Computed values

Formula, Space group, Functional, Result
trigonal lithium hexafluorozirconate, -, BSE on r2SCAN, F K-edge linear dichroism 0.08 Mb; Bethe-Salpeter exciton binding energy Eb of the first F 1s absorption peak 4.1 eV
Cu8Be, #139, r2SCAN, K0 163 GPa